DFT results

Task: estimate the HSEsol result for Cr2GeO4F2 (space group Pnma) (on the lattice of V2GeO4F2).
Answer: magnetic moment 0.67 μB per atom

Task: estimate the r2SCAN meta-GGA result for Al3Mn (space group Pm-3m).
Answer: magnetic moment 0.84 μB per atom

Task: estimate the r2SCAN meta-GGA result for MnAg₃ (space group Pmm2).
Answer: magnetic moment 1.07 μB per atom

Task: estimate the AM05 result for Fe₉CoPd₂ (space group P4/mmm).
Answer: magnetic moment 2.21 μB per atom

Q: What does HSE06@PBE give for BaSrLaRuO₆ (space group R3) (-1.5% (0001) biaxial strain)?
A: The magnetic moment is 0.30 μB per atom.

Q: What does DFT (PBEsol) give for lacunar spinel Mo₄AlS₈ (space group F-43m) (+1.5% (001) biaxial strain, out-of-plane dimension fixed)?
A: The magnetic moment is 0.05 μB per atom.

Q: What does DFT (PBE) give for TiWSn₆ (space group C2/m)?
A: The magnetic moment is 0.06 μB per atom.

Task: estimate the DFT (PBE) result for SrCaPbFeO₆ (space group F-43m).
Answer: magnetic moment 0.35 μB per atom